Computed values

- PtNiSn2(010) surface (Pnnm), t_film = 14.2 Å: SevenNet-l3i5 (machine-learned potential) γ_surf 0.7 J/m2
- PtPdSi2(010) surface (P21/m), t_film = 5.3 Å: PET-OMat-S (machine-learned potential) γ_surf 1.3 J/m2
- MgZrRuGa(110) surface (F-43m), t_film = 9.1 Å: PBEsol γ_surf 1.4 J/m2
- wurtzite CdS (P63mc), (10-10) surface, 7.3 Å film: PET-MAD-S 1.6 (machine-learned potential) γ_surf 0.4 J/m2
- Sr2TiSnO6(100) surface (P4/mbm), t_film = 5.7 Å: r2SCAN γ_surf 1.1 J/m2
- AgCuSn(001) surface (I4/mmm), t_film = 6.4 Å: PBE γ_surf 0.4 J/m2
- RuIr (R-3m), (11-20) surface, 8.1 Å film: LDA (remark: doubtful: it includes the strain energy of another functional's geometry) γ_surf 3.6 J/m2
- CdHgSeTe(11-20) surface (R3m), t_film = 6.7 Å: PET-OMat-S (machine-learned potential) γ_surf 0.2 J/m2
- InGaAsSb (R3m), (11-20) surface, 8.8 Å film: LDA (remark: doubtful: it includes the strain energy of another functional's geometry) γ_surf 0.5 J/m2
- InGaAlAs3(11-20) surface (P3m1), t_film = 6.2 Å: rVV10 (remark: doubtful: it includes the strain energy of another functional's geometry) γ_surf 0.7 J/m2
- antiferrodistortive strontium titanium oxide(100) surface, t_film = 8.2 Å: PBE (remark: doubtful: it includes the strain energy of another functional's geometry) γ_surf 1.0 J/m2
- Ni3Fe(100) surface (Pmmn), t_film = 6.0 Å: PBE (remark: doubtful: it includes the strain energy of another functional's geometry) γ_surf 2.4 J/m2